Calculated properties

formula; symmetry; method; remark; formation energy [eV/atom]
L21 CrRu2Al; -; DFT (PBE); "not the ground state; doubtful: it includes the strain energy of another functional's geometry"; -0.31
Zn2AsBr; P3m1, #156; PET-OMat-S (machine-learned potential); -; -0.41
Cd5MgS3Se3; P3m1, #156; PBE+rVV10L; doubtful: it includes the strain energy of another functional's geometry; -0.72
Cd2VO4; I4/mmm, #139; DFT (PBE); doubtful: it includes the strain energy of another functional's geometry; -1.40
NaScBi2As2; Pmm2, #25; r2SCAN meta-GGA; -; -0.46
Co2TlS2; I4/mmm; rev-vdW-DF2; -; -0.45
RuCo2TiSi4; R-3m; SevenNet-0 (machine-learned potential); -; -0.57
Ge2SnN4; R3m, #160; PET-OMAD-S (machine-learned potential); -; -0.02
Sm2Cr7C3; Cmmm, #65; DFT (PBE); -; 0.12
K2NbBiO6; Fm-3m, #225; MACE-MPA-0 (machine-learned potential); -; -1.92
Al5P4As; Imm2, #44; optB88-vdW; doubtful: it includes the strain energy of another functional's geometry; -0.72
LuYAl2O6; P4/mmm, #123; revPBE; doubtful: it includes the strain energy of another functional's geometry; -3.11
K3Mo2O7Br; P63/mmc; RPBE; doubtful: it includes the strain energy of another functional's geometry; -1.98
AsInS2Te; Imm2, #44; PET-OMat-S (machine-learned potential); -; -0.12
TaNb3N4; C2/m, #12; r2SCAN meta-GGA; -; -1.15
Ti2PdPtSi4; Pm; WC; doubtful: it includes the strain energy of another functional's geometry; -0.54
AuTlAsCl; P3m1, #156; PBE+rVV10L; doubtful: it includes the strain energy of another functional's geometry; -0.14
TiSi2C3; P3m1; DFT (PBEsol); -; 0.43
Re2SeTe3; P3m1, #156; DFT (PBE); doubtful: it includes the strain energy of another functional's geometry; 0.24
ScLiC2; P4/nmm, #129; DFT (PBE); -; -0.35
WReSe2Te2; P3m1, #156; rev-vdW-DF2; -; -0.07
BiPb2TaO6; Fm-3m, #225; DFT (PBE); -; -1.64
InGa2Al3N6; Cm, #8; PET-MAD-S 1.6 (machine-learned potential); -; -1.02
CrTeO6; P4/mbm, #127; r2SCAN meta-GGA; -; -1.02